First-principles data

1. [Cr(H₂O)₆]³⁺(aq), six-coordinate octahedral, total spin 3/2: ωB97M-V/SMD//B3LYP-D4 with no outer waters smallest Wiberg bond order among the Cr–OH2 bonds 0.36, greatest Cr–Ow Wiberg index among the water ligands 0.37